AuCrO2 (11-20) surface (R-3m), 9.1 Å film by DFT-PBE => surface energy 1.2 J/m²
SnSeO4 (Pnma), In incorporated on the Sn sublattice, 1 in 4 by DFT-PBEsol (remark: doubtful) => largest spin moment on one atom 0.161 μB
ordered Sc0.6Al0.1In0.3N (Amm2) by PET-OMat-S (machine-learned potential) => energy of formation -1.1 eV per atom
wurtzite CdSe (P63mc), Bi incorporated on the Se sublattice, 1 in 18 by DFT-PBEsol => lattice constant a 4.313 Å, lattice constant c 7.117 Å, mean distance from the doped site to its 4 nearest neighbours 2.812 Å, change in volume per atom 1.465 %
ordered Ga0.5Al0.5P0.5As0.5 (Pmm2), neutral As on the Al site (site 3 of 3), 24-atom cell by DFT-r2SCAN => mean outward shift of the defect site's first shell of neighbours 0.133 Å, largest shift of a host atom 0.140 Å
ordered Ge2.5Si0.5N4 (I-4), neutral N vacancy defect (next to 3 Ge), 28-atom cell by DFT-PBE => net spin moment of the cell 0.986 μB, largest spin moment on one atom 0.305 μB
ordered CoBr2.5Cl0.5 (Amm2) by DFT-HSE06 => calculated band gap 2.2 eV
WSSe (P-3m1) by MACE-MPA-0+D3(BJ) (machine-learned potential) => volume 19 Å³ per atom
L21 Co2MnSi (110) surface, 3.9 Å film by DFT-r2SCAN => net moment 1.5 μB per atom
HfSTe (P3m1), ultrathin sheet, 1 layer by PBE+D3(BJ) (remark: doubtful) => work function 4.7 eV
ordered Sn0.25Si0.75C (P3m1) by PBEsol+D3(BJ) => calculated band gap 1.0 eV
HfSSe (P-3m1), neutral S vacancy defect, 24-atom cell by PBE0 (remark: doubtful) => net spin moment of the cell 0.000 μB